ωB97M-V/SMD//B3LYP-D4 with no outer waters run on [Co(C4H5O6)(H2O)4]⁺ in aqueous solution, octahedral, quartet, ligand bound by 1 alcohol OH and 1 carboxyl O, protonated at alcohol O, carboxyl O and coordinated alcohol O; ligand, in any protonation state: L-tartrate finished: Wiberg bond index (WBI) for Co–O(carboxyl) = 0.20, Wiberg bond order from Co to the ligand's alcohol OH = 0.14, lowest Co–O(H2O) WBI = 0.15, largest Co–water Wiberg bond order = 0.17